Pb4Sn3S6Se (space group Cm) | HSE | formation energy -0.46 eV per atom
alpha-O, relaxed from C2/c | r²SCAN | largest local spin magnetic moment μ_spin 0.829 Bohr magnetons
BaMg2P2O8 (space group No. 147), biaxial ε_∥ = -1%, (0001) plane | HSE | calculated lowest direct bandgap 6.738 eV | strain energy 1.369 meV/atom | mean in-plane stress (negative in compression) -1.181 GPa
Ba2Mn2Rh2As3P (space group C2), at 4.5 GPa | PBEsol+DMFT | highest long-lived on-site d-electron moment in the paramagnetic (PM) phase 1.092 Bohr magnetons | maximum short-time (τ = 0) d-shell moment 2.295 Bohr magnetons | quasiparticle mass enhancement factor m*/m_b 1.914
Rb3RhO4 (space group No. 139) | HSE | largest local spin magnetic moment μ_spin 0.917 Bohr magnetons
Ni3AgSn2Sb (space group No. 8) | HSE | Debye temperature (elastic) 273.1 K
SiSe2 (space group P-3m1), -3% uniaxial strain along [11-20], other dimensions held | LDA (remark: doubtful: the gap is so narrow that the bands may be crossed or inverted) | calculated energy band gap 0.03 eV [measured: unstrained SiSe2 (phase not stated): band gap = 2.4 eV]
B5PAs3Sb (space group No. 160), +1% equibiaxial strain in (0001), other strain components zero | r2SCAN+D3(BJ) | calculated lowest direct bandgap 1.567 eV
Ti3Se4 (space group No. 12), -0.75% axial strain in the [001] direction | GGA-PBEsol | maximum distance from Ti to its first-shell neighbors 2.703 Å | average Poisson strain 0.385 %
Co3Pt3NiSn (space group No. 38) | GGA-PBEsol | average volume per atom 13.4 Å³ per atom
C2H6Hg (space group P21/c), +2.25% shear strain between [001] and [010] | r2SCAN+D3(BJ)-ATM | average electron effective mass 0.79 m0
BiOF (space group R-3m), +4.5% shear strain between [1-100] and [0001] | r2SCAN+D4 | calculated energy band gap 3.44 eV [measured: unstrained BiOF (matlockite (PbFCl) type, P4/nmm): band gap = 3.6 eV]
Cd3BeSSe3 (space group No. 156) | GGA-PBEsol (remark: doubtful) | mean electronic dielectric constant ε_∞ 7.265 | zero-frequency electronic refractive index (directional average) 2.695
Cs2ScCl5 (space group P4/mmm) | GGA-PBEsol | Hill shear modulus 7.32 GPa | isotropic Young's modulus in the Voigt–Reuss–Hill (VRH) scheme 18.37 GPa | elastic tensor component C11 20.17 GPa | elastic tensor component C12 2.16 GPa | elastic tensor component C13 6.97 GPa
SnZrS2Se2 (space group No. 12) | r2SCAN+D3(BJ) | ⟨d_NN⟩ (Sn site, 6-fold coordination) 2.628 Å
BeSe (space group No. 194), at 8 gigapascals | HSE | lattice parameter a 3.412 Å | cell length c 5.389 Å | crystallographic density D_x 5.379 g/cc | nearest-neighbor distance averaged over all atoms 2.386 Å | shortest Se–neighbor distance in the first coordination shell 2.386 Å | maximum distance from Se to its first-shell neighbors 2.386 Å [measured: BeSe (sphalerite, F-43m) at ambient pressure: density = 4.315 g/cm³]
Al2Se3 (space group Pna21) | GW (G₀W₀@r2SCAN) | calculated energy band gap 2.08 eV [measured: Al2Se3 (defect wurtzite, P63mc): band gap = 3.1 eV (300 K)]
Ba2ZnMg (space group Imm2) | r²SCAN | formation energy -0.08 eV per atom
rhombohedral perovskite KNbO3, shear strain of +2.25% between the [11-20] and [1-100] directions | HSE | calculated energy band gap 3.78 eV
TiNbSb (space group Pnma) | PET-OMat-S (machine-learned potential) | compression modulus 128 GPa
Fe3Zn (space group Fm-3m) | r²SCAN | net magnetization 1.98 μ_B/atom
Ta3Pt2Ni (space group P21/m) | r²SCAN | frequency of the lowest Γ-point optical mode (negative values denote imaginary frequencies) 54.86 cm^-1
Sr2PtO2F2 (space group No. 139) | r²SCAN | formation energy -2.82 eV per atom
K6GaBAs4 (space group No. 5) | vdW-DF-C09 | m_h* (harmonic average over directions) 1.317 m0